Calculated properties

DFT-PBEsol run on GeNiTi [No. 187] finished: bulk modulus = 170 GPa
DFT-PBEsol run on As2GeO8Sr [No. 12] finished: bulk modulus = 68 GPa